Computed values

Within HSE06 on r²SCAN geometries, an O atom (bonded to 3 In; to 3 In and 1 Ga without the defect; 1.70 Å from the defect) at an O vacancy (charge +2; the missing O was bonded to 4 In; nearest metals In at 2.1 Å, In at 2.2 Å, In at 2.4 Å, In at 2.6 Å and In at 3.5 Å) in a-In-Ga-O (cation ratio In:Ga = 3:1) (remark: such values missed their lab check; a learned potential made the glass; the structure isn't a minimum in HSE06) is found to have a ¹⁷O quadrupole coupling constant (C_Q) of 5.27 MHz.
Within DFT-r2SCAN, V_O with added F near the a-SiO2/a-InGaZnO4 interface (distance from interface 2 into the amorphous SiO2: 0.1 Å) (remark: one site in one model; a nearby site is lower; a lower state of another sort isn't counted; not checked against measurements) is found to have a fluorine binding energy (positive when bound, relative to the free atom) for EF at the top of the valence band of amorphous InGaZnO4 of 5.44 eV and a dissociation energy for release of a free F atom, EF at midgap of a-InGaZnO4 of 6.20 eV.
Within DFT-r2SCAN, Cl on O's site in amorphous In-Ga oxide (In:Ga = 1:5) (charge +1, as a chloride ion, with Cl bonded to Ga at 2.35 Å, Ga at 2.49 Å, Ga at 2.57 Å) (remark: a learned potential made the glass) is found to have a highest harmonic vibrational frequency of the defect atoms (host fixed) of 283 1/cm and a Bader charge on that Cl atom of -0.64 e.
gaseous α-terpinene (name: 1-isopropyl-4-methyl-1,3-cyclohexadiene) was studied in G0W0@ωB97X-D3(BJ)//ωB97X-D3(BJ), where its binding energy of occupied level 19, counted from the highest, with levels of like energy grouped equals 19.7 eV.
Within PBEsol ΔSCF on r²SCAN+rVV10 geometries, a surface Al atom (bonded to 6 Ni and 3 Al, and to Cl and W of the adsorbate; 0.1 Å above the adsorbate-free surface's top heavy atom) beside intact adsorbed WCl6 on bare (110) face of NiAl (adsorbate coverage of 1.08 per nm²) (remark: its lab check passed, but had no case like this; partly dissociated, with a bond stretched by over 18%; may be in another magnetic state; at best metastable, as a reacted form is lower) is found to have an Al 2p3/2 BE shift from the substrate signal of 0.37 eV.
Within DFT-r2SCAN, an O atom (bonded to 3 In; 3.76 Å from the defect) at interstitial H (charge -1; as a hydroxyl; nearest metals Ga at 2.3 Å, Ga at 2.6 Å, In at 2.6 Å, Ga at 2.6 Å and In at 2.7 Å) in a-In-Ga-O (cation ratio In:Ga = 1:1) (remark: such values missed their lab check; a learned potential made the glass; metals trap two of the electrons, and in HSE06 such forms are almost never as stable as charge +1; includes a lasting rearrangement of the glass) is found to have a ¹⁷O quadrupole coupling constant (C_Q) of 4.89 MHz and an EFG asymmetry parameter η of 0.10.
Within DFT-r2SCAN, a pair made of the indium vacancy and substitutional silicon on the gallium site in CuAu-I ordered In0.5Ga0.5As in P-4m2 (In and Ga in alternate (001) planes (the real alloy is mostly random), charge 0, C1 symmetry, local vibrational mode: the highest of 3) (remark: a nearby empty level may soften the modes too much) is found to have an isotopic shift Δν in the harmonic approximation (³⁰Si relative to ²⁸Si at the Si atom of the defect) of -9.9 1/cm.
Within PBEsol on r²SCAN geometries, osmium diffusing by the vacancy mechanism in tantalum carbide in Fm-3m (Ta-site substitutional–vacancy pair, vacancy also on the Ta site) (remark: the same calculation in r2SCAN missed its lab check) is found to have an activation energy of diffusion at a fixed vacancy concentration of 4.66 eV.
a missing As atom near the Al2O3/In0.5Ga0.5As(001) interface, As-terminated on the In0.5Ga0.5As side (distance into In0.5Ga0.5As from interface 1 of 9.7 Å, interface 1 being the upper (001) face of In0.5Ga0.5As with As termination, against Al2O3, neighbours 2 Ga + 2 In) was studied in DFT-HSE06 (remark: one site in one model; this method missed its lab check), where its U_eff (q = +2) equals -0.60 eV and its U_eff (q = +1) equals 1.33 eV.
Within HSE06 on r²SCAN geometries, an O atom (bonded to 3 Ga; to 1 In and 3 Ga without the defect; 2.57 Å from the defect) at interstitial H (charge -1; as H on metal; nearest metals Ga at 1.6 Å, In at 2.1 Å, Ga at 2.8 Å, Ga at 2.8 Å and Ga at 2.8 Å) in amorphous In-Ga oxide (In:Ga = 1:2) (remark: such values missed their lab check; a learned potential made the glass; usually not the lowest form at this charge) is found to have a ¹⁷O quadrupole coupling constant (C_Q) of 4.28 MHz.
Within CCSD(T)//ωB97X-D3(BJ), gaseous BCl3(PMe3) (name: trichloro(trimethylphosphine)boron) (remark: not checked against measurements) is found to have an IP_vert of 9.84 eV and an adiabatic ionization energy (cation is a weakly bound complex of fragments) of 8.88 eV.
Within DFT-r2SCAN, an O atom (bonded to 3 In and 1 Zn; to 2 In and 1 Zn without the defect; 3.07 Å from the defect) at an O vacancy (charge 0; the missing O was bonded to 3 In; nearest metals In at 1.9 Å, In at 2.0 Å, In at 2.5 Å, Zn at 3.0 Å and Zn at 3.1 Å) in amorphous In-Zn oxide (In:Zn = 2:1) (remark: such values missed their lab check; a learned potential made the glass) is found to have a ¹⁷O quadrupole coupling constant (C_Q) of 3.16 MHz and an EFG asymmetry parameter η of 0.61.
A Zn atom (bonded to 4 O; 3.10 Å from the defect) at an O vacancy holding one H (charge -1; as H on metal; the missing O was bonded to 2 In and 2 Zn; nearest metals Zn at 2.0 Å, In at 2.0 Å, Zn at 2.2 Å, In at 2.4 Å and Zn at 3.1 Å) in amorphous oxide with a metal composition of In:Ga:Zn = 5:1:6 was studied in HSE06 on r²SCAN geometries (remark: such values missed their lab check; a learned potential made the glass; it may ionize in a larger cell; metals trap two of the electrons, and in HSE06 such forms are almost never as stable as charge +1), where its nuclear quadrupole coupling constant C_Q of ⁶⁷Zn equals 11.2 MHz.
Within DFT-r2SCAN, the N2 interstitial in amorphous Ga-Zn oxide with a cation ratio of Ga:Zn = 1:1 (charge 0, as an N2 molecule, with N bonded to Zn at 2.33 Å, and N bonded to no metal) (remark: a learned potential made the glass) is found to have a d_N–N of 1.095 Å, a highest harmonic vibrational frequency of the defect atoms (host fixed) of 2368 1/cm and a mean atoms-in-molecules (AIM) charge of that nitrogen of -0.05 e.
an H interstitial near the HfO2/GaN(0001) interface (1.3 Å from interface 1 into the amorphous HfO2 layer, Ga-polar GaN(0001) in contact with a-HfO2, +1 charge state bonded to 1 O, -1 charge state bonded to 2 Hf) was studied in TASK (remark: one site in one model; includes a wider rearrangement of the stack; not converged with the cell's size; the same calculation in HSE06 missed its lab check), where its E(+1/-1) − EV, with EV of GaN equals 2.69 eV.
Within DD-r²SCAN, a pair made of substitutional sulfur on the oxygen site and substitutional sulfur on the oxygen site in m-hafnium oxide (ground-state structure at each charge state q) (remark: not checked against measurements) is found to have a relaxation volume in charge state -1 with the Fermi level at the valence band maximum of 11.2 Å^3 and a relaxation volume in charge state -1 with the Fermi level at the conduction band minimum of 9.9 Å^3.